DFT results

DFT (r2SCAN) run on Co-Pd-Pt compound Co3PdPt2 (space group P4/mmm), (1 0 3)-oriented surface, slab: large finished: r²SCAN adsorption energy of O = -0.19 eV
DFT (r2SCAN) run on Pt-Ag compound PtAg2 (space group C2/m), (0 0 1)-oriented surface, slab: large finished: r²SCAN adsorption energy of O = 1.24 eV, DFT-r2SCAN OH adsorption energy = 0.54 eV, E_ads(O) − E_ads(OH) (r²SCAN) = 0.70 eV
DFT (r2SCAN) run on AgIrO3 (silver iridium oxide) (space group Pn-3), (1 0 0)-oriented surface finished: r²SCAN adsorption energy of O = 0.82 eV, DFT-r2SCAN OOH adsorption energy = 2.44 eV, E_ads(O) − E_ads(OOH) (r²SCAN) = -1.62 eV
DFT (r2SCAN) run on NdNiSb2 (neodymium nickel antimonide) (space group P4/nmm), (1 0 1)-oriented surface finished: r²SCAN adsorption energy of O = -1.16 eV
DFT (r2SCAN) run on Ag2BiCu4O8 (silver bismuth copper oxide) (space group I4/mmm), (1 0 1)-oriented surface, slab: large finished: r²SCAN adsorption energy of O = 3.12 eV, DFT-r2SCAN OOH adsorption energy = 3.89 eV, E_ads(O) − E_ads(OOH) (r²SCAN) = -0.77 eV
DFT (r2SCAN) run on Ni3Te4 (nickel telluride) (space group P-3m1), (0001)-oriented surface, slab: large finished: r²SCAN adsorption energy of O = 1.71 eV, DFT-r2SCAN OOH adsorption energy = 4.49 eV, E_ads(O) − E_ads(OOH) (r²SCAN) = -2.77 eV
DFT (r2SCAN) run on Pt-In compound PtIn (space group P6_3/mmc), (10-10)-oriented surface, slab: large finished: r²SCAN adsorption energy of O = 2.25 eV, DFT-r2SCAN OH adsorption energy = 0.29 eV, E_ads(O) − E_ads(OH) (r²SCAN) = 1.96 eV
DFT (r2SCAN) run on WN (space group Pm-3m), (100) surface, slab: large finished: r²SCAN adsorption energy of O = -0.78 eV
DFT (r2SCAN) run on MnFeOs3 (space group Cmcm), (001) surface, slab: large finished: r²SCAN adsorption energy of O = -0.87 eV, r2SCAN adsorption energy of N relative to that of O = -0.34 eV
DFT (r2SCAN) run on Mg-Ti-Pd compound Mg4TiPd5 (space group Cmmm), (0 1 0)-oriented surface, slab: large finished: r²SCAN adsorption energy of O = -0.31 eV, DFT-r2SCAN CO adsorption energy = -1.07 eV, E_ads(O) − E_ads(CO) (r²SCAN) = 0.76 eV